Crystal, Space group, Case, Functional, Result
karrooite (MgTi2O5), "Cmcm, No. 63", +1% biaxial strain in the (001) plane, SevenNet-l3i5 (machine-learned potential), elastic strain energy 2.439 meV atom⁻¹; mean in-plane stress σ_∥ (positive = tensile) 3.304 GPa
ordered InP0.4As0.6, "Imm2, No. 44", -1% biaxial strain in the (010) plane, PET-MAD-S 1.6 (machine-learned potential), elastic strain energy 1.926 meV atom⁻¹; mean in-plane stress σ_∥ (positive = tensile) -1.133 GPa
tetrataenite (FeNi), -, -3% uniaxial strain along [110], EAM (force field), elastic strain energy 6.268 meV atom⁻¹; uniaxial stress (tension positive) -6.188 GPa
ordered Zr0.5Ti0.5O2, "P21, No. 4", +1.5% uniaxial strain along [010], DFT-LDA, elastic strain energy 2.105 meV atom⁻¹; uniaxial stress (tension positive) 4.506 GPa